bilayer of α-In2Se3-type Al2Te3 (fourfold side down) sliding from AbBcA BaAcB to AbBcA CbBaC stacking, registry given bottom first, anions in caps
functional: r2SCAN+rVV10
remark: not checked against measurements; rough, as the gap is nearly or fully closed; a change to the β form may be easier than sliding
sliding barrier (out of AbBcA BaAcB stacking): 18.53 meV per unit cell
sliding barrier per area (out of AbBcA BaAcB stacking): 1.282 meV/Å²
sliding barrier (out of AbBcA CbBaC stacking): 16.88 meV per unit cell